DFT results

At the Boltzmann equation in r2SCAN level, MgZn4S5 (space group I-4) (temperature: 300) shows an isotropic average of the lattice thermal conductivity tensor at 300 K (Boltzmann transport, r2SCAN meta-GGA) of 20.06 W/m-K, a lattice thermal conductivity along the least conductive direction at 300 K (r2SCAN) of 19.56 W/m-K, a lattice thermal conductivity anisotropy κ_max/κ_min at 300 K (r2SCAN) of 1.04, an average frequency-normalised phonon broadening at 300 K at the r2SCAN level of 1.5 % and a Wigner coherence term as a fraction of the total lattice thermal conductivity at 300 K (r2SCAN, Boltzmann transport) of 0.82 %.
According to Boltzmann equation in r2SCAN+rVV10, Y₂SiTe (space group I4₁/amd, tetragonal) (temperature: 300, grain: 20) (remark: without scattering by electrons; metallic, and in good metals electrons carry most of the heat; the lattice part leaves out scattering by electrons, so may be too high) has an isotropic average of the lattice thermal conductivity tensor at 300 K (Boltzmann transport, r2SCAN meta-GGA) of 13.29 W/m-K, a lattice thermal conductivity along the least conductive direction at 300 K (BTE, r2SCAN) of 10.34 W/m-K, a max-to-min anisotropy ratio of the phonon thermal conductivity at 300 K from r²SCAN BTE calculations of 1.43 and a r²SCAN+rVV10 κ_l,avg at T = 300 K and grain size d = 20 nm of 4.54 W/m-K.
According to Boltzmann equation in r2SCAN, CuAlSeS (space group Cc, monoclinic) (temperature: 300) has an isotropic average of the lattice thermal conductivity tensor at 300 K (Boltzmann transport, r2SCAN meta-GGA) of 6.02 W/m-K, a lattice thermal conductivity along the least conductive direction at 300 K (BTE, r2SCAN) of 5.41 W/m-K, a max-to-min anisotropy ratio of the phonon thermal conductivity at 300 K from r²SCAN BTE calculations of 1.26, an average phonon linewidth-to-frequency ratio at 300 K from the Boltzmann transport equation with r2SCAN of 2.32 % and a Wigner coherence term as a fraction of the total lattice thermal conductivity at 300 K (r2SCAN, Boltzmann transport) of 2.08 %.
At the Boltzmann equation in r2SCAN level, Ag2ZnSnTe4 (space group I-4) shows an isotropic average of the lattice thermal conductivity tensor at 300 K (Boltzmann transport, r2SCAN meta-GGA) of 1.72 W/m-K, a lattice thermal conductivity along the least conductive direction at 300 K (BTE, r2SCAN) of 1.70 W/m-K, a max-to-min anisotropy ratio of the phonon thermal conductivity at 300 K from r²SCAN BTE calculations of 1.02, an average phonon linewidth-to-frequency ratio at 300 K from the Boltzmann transport equation with r2SCAN of 3.87 % and a Wigner coherence term as a fraction of the total lattice thermal conductivity at 300 K (r2SCAN, Boltzmann transport) of 4.63 %.
At the Boltzmann equation in r2SCAN level, scheelite-type LuVO₄ (temperature: 300, grain: 20) shows an isotropic average of the lattice thermal conductivity tensor at 300 K (Boltzmann transport, r2SCAN meta-GGA) of 6.29 W/m-K, a lattice thermal conductivity along the least conductive direction at 300 K (BTE, r2SCAN) of 5.42 W/m-K, a max-to-min anisotropy ratio of the phonon thermal conductivity at 300 K from r²SCAN BTE calculations of 1.24, an average phonon linewidth-to-frequency ratio at 300 K from the Boltzmann transport equation with r2SCAN of 1.81 %, a Wigner coherence term as a fraction of the total lattice thermal conductivity at 300 K (r2SCAN, Boltzmann transport) of 5.73 % and a mean phonon thermal conductivity κ_ph at 300 K and 20 nm grain size calculated with the r2SCAN functional of 2.92 W/m-K. As measured, LuVO4 (zircon type, I41/amd) has a thermal conductivity of 9.77 W/(m K) (along c).
According to Boltzmann equation in r2SCAN, PbHg₂O₄ (space group Pbam, orthorhombic) (temperature: 300) (remark: without scattering by electrons) has an isotropic average of the lattice thermal conductivity tensor at 300 K (Boltzmann transport, r2SCAN meta-GGA) of 1.96 W/m-K, a lattice thermal conductivity along the least conductive direction at 300 K (r2SCAN) of 1.56 W/m-K and a lattice thermal conductivity anisotropy κ_max/κ_min at 300 K (r2SCAN) of 1.74.
According to Boltzmann equation in r2SCAN, SrCa₃O₄ (space group C2/m, monoclinic) (temperature: 300) has an isotropic average of the lattice thermal conductivity tensor at 300 K (Boltzmann transport, r2SCAN meta-GGA) of 7.82 W/m-K, a lattice thermal conductivity along the least conductive direction at 300 K (r2SCAN) of 6.30 W/m-K, a max-to-min anisotropy ratio of the phonon thermal conductivity at 300 K from r²SCAN BTE calculations of 1.56, an average phonon linewidth-to-frequency ratio at 300 K from the Boltzmann transport equation with r2SCAN of 2.05 % and a Wigner coherence term as a fraction of the total lattice thermal conductivity at 300 K (r2SCAN, Boltzmann transport) of 4.22 %.
At the Boltzmann equation in r2SCAN level, CaMg₅O₆ (space group C2/m, monoclinic) (temperature: 300) shows an isotropic average of the lattice thermal conductivity tensor at 300 K (Boltzmann transport, r2SCAN meta-GGA) of 14.28 W/m-K, a lattice thermal conductivity along the least conductive direction at 300 K (BTE, r2SCAN) of 12.99 W/m-K, a max-to-min anisotropy ratio of the phonon thermal conductivity at 300 K from r²SCAN BTE calculations of 1.18 and an average phonon linewidth-to-frequency ratio at 300 K from the Boltzmann transport equation with r2SCAN of 1.27 %.
At the Boltzmann equation in r2SCAN+rVV10 level, Mg₂Cd₂Te₃Se (space group Cm, monoclinic) (temperature: 300) shows an isotropic average of the lattice thermal conductivity tensor at 300 K (Boltzmann transport, r2SCAN meta-GGA) of 3.97 W/m-K, a lattice thermal conductivity along the least conductive direction at 300 K (BTE, r2SCAN) of 3.38 W/m-K, a max-to-min anisotropy ratio of the phonon thermal conductivity at 300 K from r²SCAN BTE calculations of 1.34, a r2SCAN+vdW average phonon linewidth-to-frequency ratio at 300 K of 1.4 % and a relative coherence contribution to the lattice thermal conductivity at 300 K (dispersion-corrected r2SCAN) of 1.50 %.
According to Boltzmann equation in r2SCAN+rVV10, Zn₄Se₃S (space group I-42m, tetragonal) (temperature: 300) has an isotropic average of the lattice thermal conductivity tensor at 300 K (Boltzmann transport, r2SCAN meta-GGA) of 17.51 W/m-K, a lattice thermal conductivity along the least conductive direction at 300 K (BTE, r2SCAN) of 17.08 W/m-K, a max-to-min anisotropy ratio of the phonon thermal conductivity at 300 K from r²SCAN BTE calculations of 1.07 and a r2SCAN+vdW average phonon linewidth-to-frequency ratio at 300 K of 1.2 %.
At the Boltzmann equation in r2SCAN+rVV10 level, SrGeSe₂ (space group P2₁/c, monoclinic) (temperature: 300) shows an isotropic average of the lattice thermal conductivity tensor at 300 K (Boltzmann transport, r2SCAN meta-GGA) of 2.16 W/m-K, a lattice thermal conductivity along the least conductive direction at 300 K (BTE, r2SCAN) of 1.27 W/m-K, a max-to-min anisotropy ratio of the phonon thermal conductivity at 300 K from r²SCAN BTE calculations of 2.44, an average phonon linewidth-to-frequency ratio at 300 K from the Boltzmann transport equation with r2SCAN of 1.55 % and a Wigner coherence term as a fraction of the total lattice thermal conductivity at 300 K (r2SCAN, Boltzmann transport) of 6.19 %.
According to Boltzmann equation in r2SCAN, Ca₂ZrO₄ (space group Pbca, orthorhombic) (temperature: 300) has an isotropic average of the lattice thermal conductivity tensor at 300 K (Boltzmann transport, r2SCAN meta-GGA) of 4.67 W/m-K, a lattice thermal conductivity along the least conductive direction at 300 K (BTE, r2SCAN) of 4.40 W/m-K, a max-to-min anisotropy ratio of the phonon thermal conductivity at 300 K from r²SCAN BTE calculations of 1.16, an average frequency-normalised phonon broadening at 300 K at the r2SCAN level of 2.2 % and a proportion of the phonon thermal conductivity due to interband tunnelling at 300 K in r2SCAN of 14.7 %.